wurtzite GaN co-doped with Zn (37.5% of cation sites) and W (12.5% of cation sites), zero stress, single Ga24Zn18W6N48 SQS, homogeneous polarization switching via the nonpolar h-BN-like phase
functional: HSE06 on r²SCAN+rVV10 geometries
remark: a structure has almost no gap, so the k-mesh may be too coarse; an electronic state is unsure
calculated bandgap (at the transition state): 0.44 eV

hydroxylated α-Al2O3(0001) with 15.3 bridging OH per nm², reaction O-AlH2(NMe3)* + H2O → O-AlH(OH)(NMe3)* + H2 (co-reactant's ligand exchange; following O-H* + AlH3(NMe3) → O-AlH2(NMe3)* + H2; the grafted Al is bonded to one O and one OH of the surface), 1.37 nm² surface cell
functional: rev-vdW-DF2//r²SCAN+rVV10
remark: not checked against measurements
E(pre-reaction complex) − E(surface) − E(gas-phase reactant): -0.64 eV
net energy change from isolated reactants to isolated products: -1.21 eV
overall reaction energy at the most favourable site found (isolated reactants → isolated products): -1.31 eV
ΔE_rxn from separated reactants to products still adsorbed on the surface: -1.31 eV
energy cost of releasing the product molecule from the surface into the gas phase: 0.10 eV

β-Si3N4(0001) slab capped with 6.0 NH2/nm² and 6.0 NH/nm², etch step (*N)2(*NH)Si(CF3) + HF(g) → (*N)2(*NH)SiF + CHF3(g) (HF replacing CF3), 1.50 nm² supercell
functional: RPBE//r²SCAN+rVV10
remark: not checked against measurements
E_ads = E(surface + reactant) − E(surface) − E(reactant): -0.32 eV
net energy change from isolated reactants to isolated products: -2.05 eV
E(adsorbed products) − E(separated reactants): -2.04 eV
energy required to desorb the volatile reaction product: -0.01 eV

threefold-coordinated Ga with a dangling bond, bonded to two As and one O, near the interface of Al2O3 on the cation-terminated In0.5Ga0.5As(001) surface, 0.5 Å into the In0.5Ga0.5As from interface 2, the lower cation-terminated (001) face of In0.5Ga0.5As against Al2O3, total charge 0, reaction: Ga-Cl + H2O → Ga-OH + HCl
functional: HISS
remark: one path at one site in one model; not checked against measurements
forward barrier height: 1.68 eV
reverse reaction barrier: 0.10 eV
ΔE_rxn: 1.58 eV

interstitial C near the interface of nitrided SiO2 on the polar faces of 4H-SiC, 5.6 Å into the amorphous SiO2 from interface 1, the Si face, (0001), of 4H-SiC against nitrided SiO2, bonded to 1 O + 1 Si at charge +2, bonded to 1 O + 2 Si at charge -1
functional: TASK
remark: one site in one model; one charge is only metastable; includes a wider rearrangement of the stack; the same calculation in HSE06 missed its lab check
defect level (+1/0) above E_V of 4H-SiC: -0.36 eV
defect level (0/-1) above E_V of 4H-SiC: 3.53 eV

hydroxylated wurtzite ZnO(10-10), with 3.0 terminal OH, 3.0 bridging OH and 3.0 H2O per nm², surface O atom (bonded to Zn, and to Ti of the adsorbate; accepting an H bond from O; 0.1 Å below the adsorbate-free surface's top heavy atom) beside the adsorbed product of the step O-H* + TiCl4 → O-TiCl3* + HCl, coverage 0.75 per nm²
functional: HSE06 ΔSCF on r²SCAN+rVV10 geometries
remark: its lab check passed, but had no case like this; the product may have lower forms
O 1s core ionization energy (relative to the vacuum level of the surface with no adsorbate, calibrated using one experimental peak): 534.99 eV
O 1s relative binding energy (substrate line set to zero): 0.04 eV

diamond cubic Si (space group Fd-3m), Au on Si's site next to interstitial Li, charge 0, spin 1, about C3v symmetry, nucleus: Si with 3 Si at 2.33 Å and 1 Au at 2.36 Å, 2.36 Å from the atom with the most spin
functional: r²SCAN on HSE06 geometries
remark: the ground state is unsure; rough, as it's sensitive to the k-mesh; the isotropic part lacks core polarization
isotropic part of the ²⁹Si hyperfine tensor: 16.8 MHz
²⁹Si dipolar hyperfine coupling T (A∥ = a_iso + 2T): 1.12 MHz

transition state for conversion of SiClI3 and HI into SiI4 and HCl by homogeneous vapor-phase protonolysis, on the singlet potential energy surface
functional: ωB97X-D3(BJ)
d(Si–Cl) of the breaking bond: 2.32 Å
Si–Cl Mayer BO (bond being broken): 0.70
d(H–I) of the breaking bond: 2.04 Å
H–I Mayer BO (bond being broken): 0.33
length of the forming Si–I bond: 2.75 Å
Mayer bond order of the forming Si-I bond: 0.71